Computed values

Calculations on the gas-phase dissociative ionization e⁻ + MoO2(NMe2)2 → MoO2(NMe2) + NMe2⁺ + 2 e⁻ with ωB97M-V//ωB97X-D3(BJ) (remark: not checked against measurements; a ground state's spin is unsure; the ion is taken intact, though it has a lower isomer) yield a thermodynamic threshold energy at 0 K of 12.07 eV.
Calculations on the gas-phase dissociative electron attachment e⁻ + Ta(SiH3)Cl4 → TaCl4 + SiH3⁻ with ωB97M-V//ωB97X-D3(BJ) (remark: not checked against measurements) yield a thermodynamic threshold energy at 0 K of 0.41 eV.
With r2SCAN-D4//ωB97X-D3(BJ), we obtain for the gas-phase ion-pair formation e⁻ + Ga(allyl)3 → Ga(allyl)2⁺ + allyl⁻ + e⁻ (remark: not checked against measurements) a thermodynamic threshold energy at 0 K of 7.81 eV.
Calculations on the gas-phase dissociative electron attachment e⁻ + SnH3Me → SnH2Me⁻ + H with PBE0-D3(BJ)//ωB97X-D3(BJ) (remark: not checked against measurements) yield a thermodynamic threshold energy at 0 K of 1.46 eV.
With PBE0-D3(BJ)//ωB97X-D3(BJ), we obtain for the ionizing electron–GaCl(NH2) collision in the gas phase that yields the GaCl cation, a neutral NH2 fragment and 2 free electrons (remark: not checked against measurements) a thermodynamic threshold energy at 0 K of 11.18 eV.
Calculations on dissociative electron attachment to gas-phase TaO(OH)2 forming OH⁻ and TaO(OH) with r2SCAN-D4//ωB97X-D3(BJ) (remark: not checked against measurements) yield a thermodynamic threshold energy at 0 K of 3.98 eV.
With PBE0-D3(BJ)//ωB97X-D3(BJ), we obtain for the gas-phase ion-pair formation e⁻ + SnMe(OMe)3 → SnMe(OMe)2⁻ + OCH3⁺ (rearranged) + e⁻ (remark: not checked against measurements) a thermodynamic threshold energy at 0 K of 8.10 eV.
Calculations on dissociative electron attachment to gas-phase BH2(OH) yielding BH(OH)⁻ + H with B2GP-PLYP-D3(BJ)//ωB97X-D3(BJ) (remark: not checked against measurements) yield a thermodynamic threshold energy at 0 K of 4.40 eV.
Calculations on the gas-phase dissociative electron attachment e⁻ + IrBr2 → IrBr⁻ + Br with PBE0-D3(BJ)//ωB97X-D3(BJ) (remark: not checked against measurements; a ground state's spin is unsure) yield a thermodynamic threshold energy at 0 K of 1.57 eV.
Calculations on the gas-phase dissociative ionization e⁻ + MoCl4Br → MoCl4⁺ + Br + 2 e⁻ with PBE0-D3(BJ)//ωB97X-D3(BJ) (remark: not checked against measurements) yield a thermodynamic threshold energy at 0 K of 10.09 eV.
Calculations on the ionizing electron–Ru(CO)(NH3) collision in the gas phase that yields the Ru(NH3) cation, a neutral CO fragment and 2 free electrons with r2SCAN-D4//ωB97X-D3(BJ) (remark: not checked against measurements) yield a thermodynamic threshold energy at 0 K of 9.02 eV.
With ωB97M-V//ωB97X-D3(BJ), we obtain for the gas-phase dissociative ionization e⁻ + GaMe2(dmp) → GaMe2⁺ + dmp + 2 e⁻ (dmp: 3-dimethylaminopropyl) (remark: not checked against measurements) a thermodynamic threshold energy at 0 K of 9.72 eV.